Simulation summary

At the RPBE level, Cd7S2Se5 (space group Immm) (Immm-type order, 29% pairs of dissimilar atoms) shows a ΔE relative to the Immm ordered structure (48% unlike pairs) of -0.123 meV atom⁻¹.